We ran SevenNet-0 (machine-learned potential) on Li substituting for Pd in Ni1 Pd1 Sr6 [P3̄1c, #163] (substitution level 1/4) and found that its substitutional energy is 1.9 eV.
When B substituting for Si (site 4 of 6) in Ge5 Si6 Sn1 [Pm, #6] (substitution level 1/24) is calculated with optPBE-vdW (remark: doubtful: it includes the strain energy of another functional's geometry), the substitutional energy is 0.8 eV.
We ran rVV10 on Te substituting for I in Br2 I1 Zr1 [Ama2, #40] (substitution level 1/8) and found that its substitutional energy is 0.6 eV.
When Mn substituting for Mg in Ge2 Mg1 Ru2 [I4/mmm, #139] (substitution level 1/5) is calculated with DFT-PBEsol, the substitutional energy is 1.8 eV.
When Au substituting for Pt (next to 8 Pt and 4 Sc) in Pd2 Pt5 Sc1 [C2/m, #12] (substitution level 1/20) is calculated with DFT-PBEsol, the substitutional energy is 0.6 eV.
We ran DFT-HSE06 on Ta substituting for Zr in Au6 Mg1 Zr1 [C2/m, #12] (substitution level 1/4) and found that its substitutional energy is 2.0 eV.
We ran DFT-PBEsol on Hg substituting for In in Au3 In1 Pd1 [C2/c, #15] (substitution level 1/6) and found that its substitutional energy is 0.8 eV.
We ran DFT-r2SCAN on Sc substituting for Ge (7-fold site) in Ge2 Pt3 [Cmcm, #63] (substitution level 1/12) and found that its substitutional energy is -1.2 eV.
We ran SevenNet-l3i5 (machine-learned potential) on N substituting for B in CaB12Sn [Fm-3m] (1 in 48) and found that its substitutional energy is 0.8 eV.
We ran DFT-HSE06 on Cd substituting for In in NiCu2In [P4/mmm] (1 in 8) and found that its substitutional energy is 0.4 eV.
When Si substituting for Ga in Au1 Ga1 Sc1 [P6̄m2, #187] (substitution level 1/12) is calculated with r²SCAN+SOC (remark: doubtful: it includes the strain energy of another functional's geometry), the substitutional energy is 0.0 eV.
We ran MACE-MPA-0 (machine-learned potential) on Si substituting for Al in Al1 Ga1 S2 Se1 [Cm, #8] (substitution level 1/6) and found that its substitutional energy is 1.6 eV.
We ran BEEF-vdW on Ni substituting for Ag in Ag2 Au3 In3 [P6₃/mcm, #193] (substitution level 1/8) (remark: doubtful: it includes the strain energy of another functional's geometry) and found that its substitutional energy is 0.6 eV.
When Si substituting for Ti in B2 TiRu [Pm-3m] (1 in 16) is calculated with DFT-PBEsol, the substitutional energy is -0.4 eV.
When Bi substituting for vanadium in Hf2 S10 Ti1 V2 [P3̄m1, #164] (substitution level 1/6) is calculated with GAM (remark: doubtful: it includes the strain energy of another functional's geometry), the substitutional energy is 1.1 eV.
When As substituting for Te in Ag2 Cd1 Se2 Si1 Te2 [Fmm2, #42] (substitution level 1/8) is calculated with DFT-PBEsol, the substitutional energy is 0.6 eV.